compound  space group  case  theory  result
BaSrSc4O8  P-31m  -  HSE06 hybrid DFT  mass density 3.773 g/cm³; mean nearest-neighbour (NN) spacing 2.080 Å; lattice parameter along the a axis 5.788 Å; unit-cell parameter c 8.081 Å; mean Sc-site bond distance (CN = 4) 1.975 Å
In3P2Sb  #139  1 GPa  r2SCAN meta-GGA  DOS within ~0.2 eV of EF 0.483 states/eV per atom
Cr2Ti3  #139  -  optB88-vdW  DOS within ~0.2 eV of EF 1.613 states/eV per atom
Co2La2LiMgSi4  #21  -  r2SCAN meta-GGA  formation energy per atom -0.48 eV atom⁻¹